Computed values

HSE06 run on Si-substituted polar orthorhombic HfO2 (6.25% of cation sites) with plane-by-plane dopant filling of adjacent cation planes normal to the Pca2_1 c axis, fully relaxed Hf30Si2O64 supercell finished: mean static permittivity (at fixed strain) = 22.2, static permittivity along the long axis a (at fixed strain) = 18.0, static permittivity along b (at fixed strain) = 23.3, static permittivity along the polar axis c (at fixed strain) = 25.3
r2SCAN+rVV10 with PBEsol's Born charges and ε∞ run on Be-substituted rocksalt MgO (4 Be_Mg per 16-f.u. cell), one quasi-random cell, (111) film clamped to the lattice of TiN, space group P1, pseudocubic axes a ≤ b ≤ c, single domain at 0 K and fixed strain (remark: this method missed its lab check; for one orientation of the dopants; r2SCAN+rVV10 misses the rise in permittivity seen in real (Be,Mg)O films) finished: mean static permittivity = 10.0, static permittivity normal to the film = 9.51, static permittivity along a = 9.65, static permittivity along b = 10.1, static permittivity along c = 10.3
PBEsol run on vacancy-compensated Ni-doped HfO2 (monoclinic, P21/c) with 9.38% Ni on cation sites and 4.69% vacancies on O sites, stress-free, Hf29Ni3O61 SQS supercell, one configuration (remark: the gap is narrow, which makes responses unsure; an electronic state is unsure) finished: mean static permittivity (at fixed strain) = 17.5, lowest principal static permittivity (at fixed strain) = 15.3, middle principal static permittivity (at fixed strain) = 18.3, highest principal static permittivity (at fixed strain) = 18.8
LDA run on vacancy-compensated Eu-doped HfO2 (monoclinic, P21/c) with 6.25% Eu on cation sites and 1.56% vacancies on O sites, stress-free, Hf30Eu2O63 SQS supercell, one configuration finished: mean static permittivity (at fixed strain) = 17.3, lowest principal static permittivity (at fixed strain) = 14.5, middle principal static permittivity (at fixed strain) = 17.8, highest principal static permittivity (at fixed strain) = 19.6
r2SCAN+rVV10 run on Ca-doped tetragonal (P42/nmc) Hf0.5Zr0.5O2 with Ca on 6.25% of cation sites and compensating vacancies on 3.12% of O sites, in-plane lattice fixed to the polar phase's (111) plane at -2% biaxial strain, most stable orientation of this phase, one Hf15Zr15Ca2O62 special quasirandom structure (remark: this method missed its lab check; the tetragonal cell is distorted, and is tetragonal only on average) finished: mean static permittivity (at fixed strain) = 23.7, static permittivity normal to the film (at fixed strain, with its fourfold axis at about 55° to the film's normal) = 26.4, lowest principal static permittivity (at fixed strain) = 21.4, middle principal static permittivity (at fixed strain) = 23.0, highest principal static permittivity (at fixed strain) = 26.6
r2SCAN+rVV10 run on polar orthorhombic (Pca21) HfO2 with Dy on 18.8% of the cation sites and compensating vacancies on 4.69% of the O sites, stress-free, one quasi-random Hf26Dy6O61 cell (remark: the polar phase is strongly distorted) finished: mean static permittivity (at fixed strain) = 24.3, static permittivity along the long axis a (at fixed strain) = 20.7, static permittivity along b (at fixed strain) = 23.4, static permittivity along the polar axis c (at fixed strain) = 28.7
LDA run on rutile TiO2 with 1 Be for Ti and 1 O vacancy in 8 formula units, lowest arrangement found, stress-free, space group P1, the ideal rutile cell's axes a ≤ b, single domain at 0 K and fixed strain (remark: the same calculation in r2SCAN+rVV10 missed its lab check; the cell is polar, so this may be a frozen ferroelectric's response; undoped rutile TiO2 comes out much too soft) finished: mean static permittivity = 47.1, static permittivity along a = 43.4, static permittivity along b = 46.3, static permittivity along c = 51.7
r2SCAN+rVV10 run on polar o-ZrO2 with 6.25% of the cations replaced by La and 1.56% of the O sites left vacant as compensation, (111) epitaxial film, +2% biaxial strain, alloy modeled by one Zr30La2O63 SQS (remark: not checked against measurements) finished: mean static permittivity (at fixed strain) = 30.8, static permittivity normal to the film (at fixed strain) = 29.6, mean optical permittivity = 5.00, static permittivity along the long axis a (at fixed strain) = 23.7, static permittivity along b (at fixed strain) = 30.9, static permittivity along the polar axis c (at fixed strain) = 37.8
PBEsol run on monoclinic P21/c Hf0.5Zr0.5O2 co-doped with La (12.5%) and Nb (12.5%) on the cation sublattice, stress-free, Hf12Zr12La4Nb4O64 SQS supercell, one configuration finished: mean static permittivity (at fixed strain) = 23.1, lowest principal static permittivity (at fixed strain) = 18.3, middle principal static permittivity (at fixed strain) = 24.1, highest principal static permittivity (at fixed strain) = 26.9
HSE06 run on polar o-Hf0.5Zr0.5O2 with 12.5% of the cations replaced by Bi and 3.12% of the O sites left vacant as compensation, stress-free, Hf14Zr14Bi4O62 SQS supercell, one configuration finished: mean static permittivity (at fixed strain) = 26.1, static permittivity along the long axis a (at fixed strain) = 22.4, static permittivity along b (at fixed strain) = 26.6, static permittivity along the polar axis c (at fixed strain) = 29.1
r2SCAN run on polar orthorhombic (Pca21) HfO2 with Gd on 6.25% of the cation sites and compensating vacancies on 1.56% of the O sites, (001) film at +2% biaxial strain, one quasi-random Hf30Gd2O63 cell (remark: not checked against measurements) finished: mean static permittivity (at fixed strain) = 24.8, static permittivity normal to the film (at fixed strain) = 26.0, mean optical permittivity = 4.64, static permittivity along the long axis a (at fixed strain) = 20.5, static permittivity along b (at fixed strain) = 28.0, static permittivity along the polar axis c (at fixed strain) = 26.0
LDA run on monoclinic ZrO2, space group P21/c, with Sn substituted on 3.12% of the cation sublattice, stress-free, Zr31SnO64 SQS supercell, one configuration finished: mean static permittivity (at fixed strain) = 19.4, lowest principal static permittivity (at fixed strain) = 15.9, middle principal static permittivity (at fixed strain) = 20.2, highest principal static permittivity (at fixed strain) = 22.1
r2SCAN+rVV10 run on Cr-doped tetragonal (P42/nmc) HfO2 with Cr on 6.25% of cation sites and compensating vacancies on 1.56% of O sites, stress-free, Hf30Cr2O63 SQS supercell, one configuration (remark: this method missed its lab check; the tetragonal cell is distorted, and is tetragonal only on average; functionals disagree widely) finished: mean static permittivity (at fixed strain) = 61.2, lowest principal static permittivity (at fixed strain) = 17.6, middle principal static permittivity (at fixed strain) = 35.1, highest principal static permittivity (at fixed strain) = 130.8
LDA run on P21/c HfO2 with 12.5% Al on the cation sublattice, 3.12% compensating vacancies on the O sublattice and sequential dopant filling of adjacent (010) cation planes (indexed in the polar cell), fully relaxed Hf28Al4O62 supercell finished: mean static permittivity (at fixed strain) = 16.6, lowest principal static permittivity (at fixed strain) = 14.3, middle principal static permittivity (at fixed strain) = 17.2, highest principal static permittivity (at fixed strain) = 18.2
PBEsol run on Ruddlesden-Popper-type Sr2TiO4 with barium substituting for 1 of the strontium atoms in 4 formula units, stress-free, space group P4mm, the ideal Ruddlesden-Popper cell's axes a ≤ b, single domain at 0 K and fixed strain (remark: the same calculation in r2SCAN+rVV10 missed its lab check; the cell is polar, so this may be a frozen ferroelectric's response) finished: mean static permittivity = 82.6, static permittivity along a = 114, static permittivity along b = 114, static permittivity along c = 20.7
r2SCAN run on Ti-doped t-ZrO2 (P42/nmc, 12.5% Ti on cation sites), in-plane lattice fixed to the polar phase's (001) plane at -2% biaxial strain, most stable orientation of this phase, one Zr28Ti4O64 special quasirandom structure (remark: the same calculation in r2SCAN+rVV10 missed its lab check; the tetragonal cell is distorted, and is tetragonal only on average) finished: mean static permittivity (at fixed strain) = 46.2, static permittivity normal to the film (at fixed strain, with its fourfold axis in the film's plane) = 67.4, lowest principal static permittivity (at fixed strain) = 19.3, middle principal static permittivity (at fixed strain) = 50.0, highest principal static permittivity (at fixed strain) = 69.3